Calculated properties

Formula, Space group, Method, Result, observed
NaInS2, R-3m, HSE06+D3, calculated E_g (direct) 3.13 eV; calculated band gap in the presence of spin-orbit coupling 2.88 eV; mass density 4.23 g cm⁻³; ΔE vs. competing phases -87 meV/atom, band gap = 2.3 eV
Rb2TiO3, Cmce, HSE06, calculated E_g (direct) 5.64 eV, -
Pb4SnTe5, I4/mmm, HSE06, calculated E_g (direct) 0.84 eV; calculated band gap in the presence of spin-orbit coupling 0.00 eV, "Pb0.8Sn0.2Te (alloy, Fm-3m): band gap = 0.21 eV (300 K, p-type, near-surface region, from extrapolation of capacitance curve, electrolyte capacitance-voltage)"
tetragonal BaSnF4, -, HSE06, calculated E_g (direct) 4.51 eV, -
Sr3CrN4, Pbca, HSE06, calculated E_g (direct) 2.56 eV; calculated band gap in the presence of spin-orbit coupling 2.56 eV, -
K2Pd3Se4, Fddd, HSE06, calculated E_g (direct) 1.62 eV; calculated band gap in the presence of spin-orbit coupling 1.45 eV, -
K2Ca4USi4O16, P-1, HSE06, calculated E_g (direct) 4.01 eV; calculated band gap in the presence of spin-orbit coupling 3.90 eV, -
ordered MgSn0.5Si0.5P2, I-4, HSE06, calculated E_g (direct) 2.34 eV; calculated band gap in the presence of spin-orbit coupling 2.33 eV, -